Computed values

formula; space group; case; theory; remark; result
Ir(CH₂CHCH₂)(CO)₃* + H* → Ir(CO)₃* + CH₃CHCH₂* on Ir(100); -; -; RPBE//rev-vdW-DF2; only an estimate, as no saddle converged; activation energy relative to the separately adsorbed reactants 0.79 eV
amorphous phase of In-Ga-Zn-O with 5:1:6 cation stoichiometry; -; "In atom (bonded to 5 O; 3.16 Å from the defect) at interstitial H (charge -1; as a hydroxyl; nearest metals Zn at 2.3 Å, Zn at 2.4 Å, Zn at 2.5 Å, In at 2.9 Å and Zn at 2.9 Å)"; r²SCAN; "not checked against measurements; a learned potential made the glass; it may ionize in a larger cell; metals trap two of the electrons, and in HSE06 such forms are almost never as stable as charge +1; includes a lasting rearrangement of the glass; without the cell's charged background, about 0.2 eV higher per unit of positive charge; with the core hole its sign may differ"; "initial-state In 1s core-level shift (CLS) from the mean In binding energy in the defect-free film 0.20 eV; initial-state ΔBE(In 1s) vs. the same atom without the defect -0.11 eV"
β-Ga₂O₃; C2/m; Fe_Ga-Mg_Ga pair, charge -1, spin 5/2, on the Ga site with 6 O at a mean 2.00 Å and the Ga site with 6 O at a mean 2.00 Å, about C1 symmetry, nucleus: O with 1 Ga at 1.81 Å, 1 Fe at 1.89 Å and 1 Mg at 2.04 Å, 1.89 Å from the atom with the most spin; HSE; -; "¹⁷O A_iso -14.4 MHz; electron–nuclear dipolar coupling constant T for ¹⁷O (A∥ = A_iso + 2T) -2.30 MHz; ¹⁷O quadrupolar coupling constant CQ -3.99 MHz; asymmetry parameter of the electric-field-gradient (EFG) tensor 0.48; site spin magnetisation (Voronoi-cell integration) 0.184 electrons; atomic s spin population ρs (PAW sphere) 0.009 electrons"
amorphous phase of In-Ga-Zn-O with 1:3:6 cation stoichiometry; -; "Ga atom (with a share of the trapped electrons; neighbours O at 1.86, 1.90 and 1.98 Å; nearest metal Ga at 2.43 Å; 1.47 Å from the defect) at an O vacancy (charge 0; the missing O was bonded to 2 Ga and 1 Zn; nearest metals Ga at 1.5 Å, Ga at 1.6 Å, Zn at 2.4 Å, Ga at 3.3 Å and Zn at 3.5 Å)"; r²SCAN; "such values missed their lab check; a learned potential made the glass"; "⁷¹Ga quadrupolar coupling constant C_Q -21.3 MHz; EFG tensor asymmetry 0.76"
beta-N₄Si₃; -; Mg_Si-P_Si pair, charge 0, spin 1/2, about C1 symmetry, nucleus: N with 3 Si at 1.74 to 1.77 Å, 2.81 Å from the atom with the most spin; DD-PBE0 on HSE06 geometries; -; "isotropic ¹⁴N hfcc 7.24 MHz; ¹⁴N anisotropic hyperfine constant b (A∥ = a + 2b) 5.87 MHz; e²Qq/h (¹⁴N) -1.35 MHz; site spin magnetisation (Voronoi-cell integration) 0.102 electrons"
Al₃Li; Pm3̄m; Cᵢ-Vac_Li pair; GGA-PBEsol; "not checked against measurements; may not be converged with the cell's size; probably only metastable against splitting into two defects"; "formation energy above that of the most favorable C site, at the Al-rich extreme where the formation energy of a native defect falls to zero 0.73 eV; formation energy above that of the most favorable C site, at the Li-rich extreme where the formation energy of a native defect falls to zero 1.07 eV; formation energy above that of the most favorable C site, for chemical potentials at the middle of their allowed range 0.90 eV"
reaction Rh(C2H4)2(acac)* → Rh(C2H4)2* + acac* on Rh(111) precovered with 15.9 Zn per nm²; -; 1.57 nm² cell, acac: acetylacetonate; rev-vdW-DF2; "this method missed its lab check on clean surfaces' barriers; DFT didn't follow the whole path"; "forward activation barrier from the adsorbed reactant 0.66 eV; TS energy vs. gas-phase reactant -0.14 eV"
NbSi2; P6222; free-standing 0.82 nm diameter [10-10] nanowire, 30 atoms per repeat, as Nb10Si20; RPBE on rescaled r2SCAN geometries; its moments gain little, and may vanish with more k-points; "largest local magnetic moment on any atom 0.14 μB; min. on-site moment μ_min (negative if antiparallel to μ_max) 0.00 μB; net magnetic moment per 30-atom cell (sum of atomic moments) 1.04 μB"